Calculated properties

hexagonal Mg6Y2Zr in No. 191, neutral H interstitial defect, 27-atom supercell, elemental reference states by DFT-PBEsol -> E_form -0.70 eV
Sc2MnNiO6 in P21/c, neutral O vacancy (site 2 of 3), 40-atom cell, from the pure elements by DFT-HSE06 (remark: not the ground state; doubtful: it includes the strain energy of another functional's geometry) -> E_form 3.70 eV
monoclinic Ta7WC4 in No. 6, neutral vacant Ta site (site 3 of 7), 24-atom supercell, elemental reference states by DFT-PBEsol -> E_form 5.50 eV
tetragonal FeRh2Al3 in No. 123, neutral vacant Fe site, 24-atom supercell, elemental reference states by DFT (LDA) (remark: doubtful: it includes the strain energy of another functional's geometry) -> E_form 1.21 eV